Computed values

At the HSE06 level, trigonal LuSc2N3 (P-3m1, no. 164) shows an atomic volume of 12.0 Å^3/atom.

At the r²SCANh level, tetragonal Ag16HgZn7Si8Se32 (I-4, no. 82) shows an atomic volume of 24.3 Å^3/atom.

According to HSE06, monoclinic Ho2HgO4 (C2/m, no. 12) (remark: 4f levels left out) has a theoretical band gap of 3.68 eV.

At the r2SCAN level, rhombohedral Mg8Ir7VF48 (R-3, no. 148) (remark: the magnetic order is undecided) shows a max. atomic moment of 0.78 μB and a saturation magnetisation μ_0M_s of 0.06 T.